Calculated properties

[DFT-r2SCAN] amorphous InGaZnO4 of low density (5.24 g/cm³), Zn atom (bonded to 4 O; 2.96 Å from the defect) at an O vacancy (charge +2; the missing O was bonded to 1 In, 1 Ga and 1 Zn; nearest metals In at 2.2 Å, Zn at 2.7 Å, Ga at 2.8 Å, Zn at 3.0 Å and Zn at 3.2 Å) (remark: not checked against measurements; a learned potential made the glass; without the cell's charged background, about 0.2 eV higher per unit of positive charge; with the core hole its sign may differ): initial-state Zn 1s binding-energy shift (relative to its element's mean in the defect-free film) = 0.20 eV, initial-state Zn 1s binding-energy shift (relative to the same atom without the defect) = -0.06 eV